First-principles data

YRuZn2 (I4/mmm), neutral Zn vacancy, 32-atom cell, from the pure elements | r²SCAN+rVV10 | ΔEf 0.87 eV
In3N2P (P3m1), neutral N vacancy (site 2 of 4), 36-atom cell, from the pure elements | r²SCAN | ΔEf 1.17 eV